First-principles data

Crystal; Symmetry; Theory; Product of resistivity and electron mean free path along the least favourable axis [×10⁻¹⁶ Ω m²]
CsAgCl3; No. 139; r2SCAN+rVV10; 105
AgPdSe2; R3m; r2SCAN; 16.4
Sc2Ir5B4; No. 69; r2SCAN; 24.7
Ca2AuZn4Ga3; No. 115; r2SCAN; 16.7